Computed values

intermetallic ZrGaZn$_2$ (space group #139) by r2SCAN-L → atomic volume 17.0 Å³ per atom
ZnBa$_2$TeO$_6$ (space group #225) by PBEsol → atomic volume 13.4 Å³ per atom